Simulation summary

According to RPA, on RPBE's structures, the (11-21) surface of SrRh3Ga2 (space group P6/mmm) has a RPA adsorption energy of H of -0.67 eV.